Calculated properties

Formula	System	Method	Remark	Adsorption energy (negative if bound) [eV]
tricarbonyl(1,3-cyclohexadiene)ruthenium adsorbed on α-cristobalite SiO2(101) with 4.9 single silanols per nm²	undissociated, 0.61 molecules/nm²	HSE06-D3//r2SCAN+rVV10	the same calculation in r2SCAN+rVV10 missed its lab check	-0.73
SiH2Cl2 on a-Al2O3 with 7.2 F per nm²	undissociated, 0.90 molecules/nm²	rev-vdW-DF2//r2SCAN+rVV10	not checked against measurements; one small patch, and a learned potential made the glass; the surface is metastable, as it has a lower form	-0.65
Br2 on Si(100)-(2×1) with each dimer atom capped by a single Cl	undissociated, 0.85 molecules/nm²	r2SCAN+rVV10	not checked against measurements	-0.21